Calculated properties

| Crystal | System | Functional | Remark | Result |
|---|---|---|---|---|
| interfacial F in the Ir(111)/N-TaN(0001) coincidence interface (N-terminated TaN, WC structure type) | solute occupying the most open Ir site, one per 1.02 nm², surface cells matched 16:13, rotated by 13.9°, TaN strained 2.7% and 2.7% | r2SCAN | not checked against measurements; an idealized interface, with no sites tried inside the TaN; the solute relaxes over 1 Å off that site | segregation energy from a substitutional site in bulk Ir (negative if bound) -3.33 eV |
| silver at the coincidence-lattice interface of iridium (111) with the oxygen-terminated (0001) face of α-quartz SiO2 | 1 solute per 0.83 nm², 13:4 surface unit cell match, twist angle 13.9°, SiO2 strain -0.4% and -0.4% | r2SCAN | not checked against measurements; an idealized interface, with no sites tried inside the SiO2; the partner has distorted | segregation energy from a substitutional site in bulk Ir (negative if bound) (most stable site) -1.73 eV |
| niobium at the coincidence-lattice interface of iridium (111) with the titanium-terminated (111) face of TiN | 1 solute per 1.02 nm², 16:13 surface unit cell match, twist angle 13.9°, TiN strain 0.8% and 0.8% | r2SCAN | not checked against measurements; an idealized interface, with no sites tried inside the TiN | segregation energy from a substitutional site in bulk Ir (negative if bound) (most stable site) 0.18 eV |
| Nb at the fcc Ir Σ5 (310)[001] symmetric tilt GB | substitutional at the most compressed Ir site, one solute per 0.94 nm² | r2SCAN | this method missed its lab check | segregation energy from a substitutional site in bulk Ir (negative if bound) -0.34 eV |